With PET-MAD-S 1.6 (machine-learned potential), we obtain for orthorhombic Si4TiV (No. 38) a B0 of 141 GPa. As measured, Ge (Fd-3m) has a bulk modulus of 77.2 GPa (isothermal). With PBEsol, we obtain for germanium-I a B0 of 69 GPa. With MACE-MPA-0 (machine-learned potential), we obtain for rhombohedral Cu4P10Pb (No. 160) a B0 of 81 GPa. In the lab, SrF2 (Fm-3m) shows a bulk modulus of 69.44 GPa (fluorite, 295 K, isothermal, ultrasonic pulse). With PBE, we obtain for strontiofluorite (strontium fluoride) a B0 of 65 GPa. Calculations on cubic Li2Sr (No. 227) with PBEsol yield a B0 of 13 GPa. With MACE-MPA-0 (machine-learned potential), we obtain for monoclinic AlInO3 (No. 8) a B0 of 89 GPa. With PBEsol, we obtain for trigonal AlGa3In2N6 (No. 156) a B0 of 167 GPa. With PET-MAD-S 1.6+D3(BJ) (machine-learned potential), we obtain for monoclinic ordered MgSn0.5Ge0.5N2 (No. 7) a B0 of 142 GPa.